Simulation summary

MnAlF5 in Cmcm, orthorhombic by optPBE-vdW => maximum site-projected spin moment 4.588 μ_B [measured: MnAlF5 (phase not stated): ordered moment 4.05 μB (for Mn, 1.2 K)]
NaCoF3(100) surface in Pnma, orthorhombic, 5.6-Å-thick slab by PBEsol+U (remark: not the ground state) => maximum site-projected spin moment 2.731 μ_B
delafossite copper(I) gallium oxide, Mo_Cu, 14.3% Mo doping by r2SCAN+rVV10 (remark: doubtful: the result may have an error that comes from the set-up or the analysis) => maximum site-projected spin moment 2.389 μ_B
zircon-type gadolinium orthovanadate by mBEEF => maximum site-projected spin moment 6.822 μ_B
Ti2V2GaS8 in Imm2, orthorhombic by HISS => maximum site-projected spin moment 2.103 μ_B
Cs2AgFeCl6 in Fm-3m, (110) surface, 7.1 Å film by r2SCAN+rVV10 (remark: not the ground state) => maximum site-projected spin moment 3.983 μ_B
Sc3CoCu2(010) surface in Cmmm, orthorhombic, 6.7-Å-thick slab by DFT-r2SCAN (remark: doubtful) => maximum site-projected spin moment 1.178 μ_B
Y5IrRhO12 in C2, monoclinic by DFT-HSE06 (remark: doubtful) => maximum site-projected spin moment 1.195 μ_B
Tl2MnCl2Br4 in I4/mmm, tetragonal by DFT-PBEsol => maximum site-projected spin moment 2.789 μ_B
Ca2NiTe4O10Cl2 in P-1 by DFT-r2SCAN => maximum site-projected spin moment 1.644 μ_B
LiH2SeI in Pmma, orthorhombic, As_Se, 1/8 substitution by DFT-HSE06 (remark: doubtful: the result may have an error that comes from the set-up or the analysis) => maximum site-projected spin moment 0.107 μ_B
LiCrCoIO6 in R3, rhombohedral by DFT-HSE06 => maximum site-projected spin moment 2.817 μ_B
BaGdO3(10-10) surface in R-3c, rhombohedral, 7.1-Å-thick slab by DFT-PBEsol => maximum site-projected spin moment 6.709 μ_B
monoclinic scandium sesquioxide, vanadium incorporated on the scandium sublattice (site 3 of 3), 1/12 substitution by DFT-PBEsol (remark: doubtful: two programs disagree under PBEsol) => maximum site-projected spin moment 1.707 μ_B
MnAg3S4(100) surface in I-42m, tetragonal, 5.6-Å-thick slab by DFT-r2SCAN => maximum site-projected spin moment 2.602 μ_B
K2TlFeO4 in I-4 by DFT-PBEsol (remark: not the ground state) => maximum site-projected spin moment 3.715 μ_B